Calculated properties

According to rev-vdW-DF2, an ordered monolayer of the thiol C2H6S (R-SH → RS* + ½ H2, R = ethyl) on unmodified platinum (111) (5 molecules per nm², 1 per cell) has a mean molecule–substrate bond count of 2 per molecule and an average S(molecule)–Pt(surface) bond distance of 2.31 angstrom. At the rev-vdW-DF2 level, an ordered monolayer of the phosphonic acid C6H7O3P (R-PO(OH)2 → RPO3* + H2, R = phenyl) on unmodified nickel (111) (3.85 molecules per nm², 2 per cell) shows a mean molecule–substrate bond count of 4 per molecule and an average O(molecule)–Ni(surface) bond distance of 1.99 angstrom. At the rev-vdW-DF2 level, an ordered monolayer of the thiol C6H6S (R-SH → RS* + H*, R = phenyl, H* on a surface anion) on clean GaN(10-10) (3.04 molecules per nm², 1 per cell) shows a mean molecule–substrate bond count of 1 per molecule and a distance from the adsorbed molecule's S to the surface Ga it is bonded to of 2.28 angstrom.